clean NiSi(010) (Pnma setting, b the shortest axis), C atom (in C2H6Pt; bonded to 3 H and Pt, and to Ni of the surface) of reacted Pt(MeCp)Me3 (split into C2H6Pt (on Ni and Si), C6H7 (on Ni and Si) and CH3 (on Si)), coverage 0.89 per nm² by r2SCAN ΔSCF on r2SCAN+rVV10 geometries (remark: not checked against measurements; the thin slab distorts; the surface is metastable, as it has a lower form; other products may be lower) → core-level C 1s binding-energy shift (relative to C bonded to 3 H and Pt in gaseous Pt(MeCp)Me3, after adding the adsorbate-free surface's work function) -1.19 eV, initial-state part of the C 1s shift (relative to C bonded to 3 H and Pt in gaseous Pt(MeCp)Me3, after adding the adsorbate-free surface's work function) 1.12 eV, final-state (screening) part of the C 1s shift (relative to C bonded to 3 H and Pt in gaseous Pt(MeCp)Me3, after adding the adsorbate-free surface's work function) -2.31 eV
uncovered (110) face of molybdenum, C atom (in C6H6N; bonded to H and 2 C, and to Mo of the surface; C-C 1.43 to 1.45 Å, C-surface Mo 2.39 Å) of the adsorbed product of the step aniline → NHPh* + H* (aniline dissociates at a bond to H), coverage 0.89 per nm² by RPBE ΔSCF on r2SCAN+rVV10 geometries (remark: not checked against measurements; the product may have lower forms) → core-level C 1s binding-energy shift (relative to C bonded to H and 2 C in gaseous aniline, C-C 1.39 to 1.40 Å, after adding the adsorbate-free surface's work function) -0.81 eV
hydroxylated (0001)-oriented α-Al$_2$O$_3$ slab with 5.1 singly coordinated and 5.1 bridging OH groups per nm², C atom (bonded to 3 H and C) of intact adsorbed acetic acid, coverage 0.73 per nm² by r2SCAN ΔSCF on r2SCAN+rVV10 geometries (remark: not checked against measurements; a bond of the surface opens) → core-level C 1s binding-energy shift (relative to C bonded to 3 H and C in gaseous AcOH) 0.15 eV, initial-state part of the C 1s shift (relative to C bonded to 3 H and C in gaseous AcOH) 1.20 eV, final-state (screening) part of the C 1s shift (relative to C bonded to 3 H and C in gaseous AcOH) -1.05 eV
bare (0001)-oriented β-Si$_3$N$_4$ surface, C atom (bonded to 3 H and Pt; C-Pt 2.03 Å; one of 2 alike) of intact adsorbed Pt(MeCp)Me3, coverage 0.67 per nm² by HSE06 ΔSCF on r2SCAN+rVV10 geometries (remark: not checked against measurements; the surface is metastable, as it has a lower form; partly dissociated, with a bond stretched by over 18%; at best metastable, as a reacted form is lower) → core-level C 1s binding-energy shift (relative to C bonded to 3 H and Pt in gaseous Pt(MeCp)Me3) 0.05 eV
α-cristobalite SiO$_2$(101) slab with single (Q3) silanols at a coverage of 4.9 nm⁻², C atom (in C6H16HfN2; bonded to 3 H and N; one of 2 alike) of the adsorbed product of the step O-H* + O-Hf(NEtMe)3* → (O)2Hf(NEtMe)2* + HNEtMe (earlier: Hf(NEtMe)4 binds at O-H and loses NEtMe as HNEtMe), coverage 0.61 per nm² by HSE06 ΔSCF on r2SCAN+rVV10 geometries (remark: not checked against measurements; the product may have lower forms) → core-level C 1s binding-energy shift (relative to C bonded to 3 H and N in gaseous Hf(NEtMe)4, a mean over 4 such atoms) 0.43 eV
hydroxylated (0001) slab of wurtzite ZnO (bridging OH: 5.6 nm⁻²), C atom (in C2H5; bonded to 2 H and C, and to Zn of the surface) of reacted AlEt3 (split into C4H10Al (on O) and C2H5 (on Zn)), coverage 0.92 per nm² by HSE06 ΔSCF on r2SCAN+rVV10 geometries (remark: not checked against measurements; the slab has an unscreened polarization field; other products may be lower) → core-level C 1s binding-energy shift (relative to C bonded to 2 H, C and Al in gaseous AlEt3) -2.97 eV
clean monoclinic HfO$_2$(001) surface, C atom (bonded to 3 H and Si; one of 3 alike) of intact adsorbed SiMe3(NMe2), coverage 0.95 per nm² by PBEsol ΔSCF on r2SCAN+rVV10 geometries (remark: not checked against measurements; the surface is metastable, as it has a lower form; a bond of the surface opens) → core-level C 1s binding-energy shift (relative to C bonded to 3 H and Si in gaseous SiMe3(NMe2)) -0.07 eV
H/Ru(0001) (1 ML, fcc hollow), C atom (in C16H40N4Ta, which has no bond to the surface; bonded to 3 H and C; one of 9 alike) of reacted Ta(NtBu)(NEt2)3 (turned into C16H40N4Ta (with H from the slab, with no bond to the surface)), coverage 0.63 per nm² by RPBE ΔSCF on r2SCAN+rVV10 geometries (remark: not checked against measurements; other products may be lower; the hole is probably overscreened in this small cell) → core-level C 1s binding-energy shift (relative to C bonded to 3 H and C in gaseous Ta(NtBu)(NEt2)3, a mean over 9 such atoms, after adding the adsorbate-free surface's work function) 0.50 eV
hydroxylated anatase TiO$_2$ (001) facet with 4.7 singly coordinated OH groups per nm², C atom (bonded to 2 H, N and C; one of 3 alike) of intact adsorbed NEt3, coverage 0.78 per nm² by HSE06 ΔSCF on r2SCAN+rVV10 geometries (remark: not checked against measurements; the real surface's full reconstruction is left out; at best metastable, as a reacted form is lower) → core-level C 1s binding-energy shift (relative to C bonded to 2 H, N and C in gaseous NEt3) -0.22 eV
SiO$_2$/4H-SiC(1-100) stack, C atom (bonded to 1 C at 1.46 Å and 3 Si at 1.89 to 1.91 Å; bonded to the added C; 0.3 Å into the 4H-SiC from the interface) at interstitial C (charge -1; spin moment 1 μB; 1.1 Å into the amorphous SiO2 from the interface) in a stack by PBEsol ΔSCF on HSE06 geometries (remark: atoms' shifts narrowly missed their lab check; one small model of the interface; the mean of any spin-split line; includes a wider rearrangement of the stack; atoms move off their sites) → core-level C 1s binding-energy shift (relative to the same atom without the defect) -1.14 eV
gaseous 1,3-butadiene, C atom (bonded to 2 H and C; one of 2 alike), isolated molecule by CCSD(T) with a fixed core hole on r2SCAN+rVV10 geometries → core-level C 1s binding-energy shift (relative to C bonded to 4 H in gaseous CH4) -0.61 eV
pristine p(2×2)-reconstructed Ge(100) with buckled dimers, C atom (bonded to N and 2 C; one of 2 alike) of intact adsorbed benzotriazole, coverage 0.78 per nm² by PBEsol ΔSCF on r2SCAN+rVV10 geometries (remark: not checked against measurements; less sure, as electrons probably drifted into a level that the hole pulls down) → core-level C 1s binding-energy shift (relative to C bonded to N and 2 C in gaseous benzotriazole, a mean over 2 such atoms) -0.27 eV
Si(100)-(2×1), with one H on each dimer atom, C atom (in C4H10O2Sb; bonded to 3 H and C; one of 2 alike) of the adsorbed product of the step Si-H* + Sb(OEt)3 → Si-Sb(OEt)2* + EtOH, coverage 0.85 per nm² by PBEsol ΔSCF on r2SCAN+rVV10 geometries (remark: not checked against measurements; the product may have lower forms; less sure, as electrons probably drifted into a level that the hole pulls down) → core-level C 1s binding-energy shift (relative to C bonded to 3 H and C in gaseous Sb(OEt)3) -1.00 eV
uncovered (111) face of iridium, C atom (in C4H12N2Ti; bonded to 3 H and N; one of 4 alike) of the adsorbed product of the step Ti(NMe2)3* → Ti(NMe2)2* + NMe2* (earlier: Ti(NMe2)4 dissociates at its bond to NMe2), coverage 0.98 per nm² by RPBE ΔSCF on r2SCAN+rVV10 geometries (remark: not checked against measurements; the product may have lower forms) → core-level C 1s binding-energy shift (relative to C bonded to 3 H and N in gaseous Ti(NMe2)4, a mean over 8 such atoms, after adding the adsorbate-free surface's work function) -0.11 eV
bare AlN(10-10), C atom (in C12H10Co2O6; bonded to O and Co; one of 3 alike) of reacted dicobalt hexacarbonyl tert-butylacetylene (rearranged), coverage 0.59 per nm² by HSE06 ΔSCF on r2SCAN+rVV10 geometries (remark: not checked against measurements; other products may be lower; less sure, as electrons probably drifted into a level that the hole pulls down) → core-level C 1s binding-energy shift (relative to C bonded to O and Co in gaseous CCTBA, a mean over 6 such atoms) -0.75 eV
clean, distorted cubic TaN(100) surface, C atom (bonded to H and 2 C, and to Ta of the surface; C-C 1.37 to 1.48 Å, C-surface Ta 2.82 Å; one of 4 alike) of intact adsorbed benzene, coverage 0.65 per nm² by RPBE ΔSCF on r2SCAN+rVV10 geometries (remark: not checked against measurements; the thin slab distorts; the surface is metastable, as it has a lower form; the slab is probably too thin, so it may be 0.4 eV off) → core-level C 1s binding-energy shift (relative to C bonded to H and 2 C in gaseous C6H6, after adding the adsorbate-free surface's work function) -2.51 eV